DFT results

ScInN2 (C2/m)
functional: B3LYP
calculated electronic band gap: 3.00 eV

(10-10)-oriented ordered Mg0.5Zn0.5Se surface (R-3m), 5.5 Å film
functional: DFT-r2SCAN
average nearest-neighbor distance: 2.419 Å
vertical distance between the film's topmost and bottommost nuclei: 4.450 Å
shortest interatomic distance: 2.272 Å

KTlTiF6 (P3m1)
functional: DFT-r2SCAN
remark: doubtful
mh* (harmonic average over directions): 2.117 m₀

kappa-carbide Fe3AlC
functional: SevenNet-l3i5 (machine-learned potential)
incompressibility: 200 GPa

ordered CdS0.25Se0.25Te0.5 (R3m), Ga dopant on a Cd site (next to 3 Se and 1 Te), 1 in 16
functional: DFT-r2SCAN
remark: doubtful
substitution energy: 1.09 eV

Pd (palladium), (111) surface, 20.5 Å film
functional: DFT-r2SCAN
calculated electronic band gap: 0.00 eV
expt.: bulk Pd (Fm-3m): band gap = 0 eV (a metal, no gap)

(100)-oriented alpha-moly disilicide surface, 8.0 Å film
functional: AM05
DOS within ~0.2 eV of EF: 0.575 states/eV per atom

ordered Ge0.5Sn0.25Si0.25O2 (P-1)
functional: MACE-MPA-0 (machine-learned potential)
incompressibility: 213 GPa